First-principles data

r²SCAN on r²SCAN+rVV10 geometries predicts that a surface Mo atom (bonded to 10 Mo, and to O of the adsorbate; 0.1 Å above the adsorbate-free surface's top heavy atom; one of 2 alike) beside intact adsorbed Cr(CO)6 on clean Mo(110) (areal coverage of 0.89 per square nanometer) has a Bader charge of Mo (ground state) of 0.22 e and a Bader charge of Mo (with the core hole, counting its charge) of -0.20 e.